Calculated properties

With vdW-DF3-opt2, we obtain for a neutral Sn monovacancy (V(Sn)) (site 2 of 2) in Sn₄TaSe₁₀ [P3̄m1] (45-atom cell, μi = μi(pure element)) (remark: doubtful: it includes the strain energy of another functional's geometry) a defect formation enthalpy ΔHf of 2.4 eV.
With hybrid DFT (HSE06), we obtain for Co₄MoNbTi₆ [I4/mmm] a density of electronic states g(E) within roughly 0.4 eV on either side of the Fermi level of 0.669 states/eV per atom.